DFT results

a-InGaZnO4 (cooling rate 270 K/ps), O atom (bonded to 1 In and 2 Ga; 3.65 Å from the defect) at interstitial H (charge -1; as H on metal; nearest metals In at 1.8 Å, In at 1.9 Å, In at 2.6 Å, Zn at 3.2 Å and In at 3.6 Å)
functional: LAK on r2SCAN geometries
remark: such values missed their lab check; a learned potential made the glass; usually not the lowest form at this charge
electric quadrupole coupling constant C_Q of the O-17 nucleus: 5.14 MHz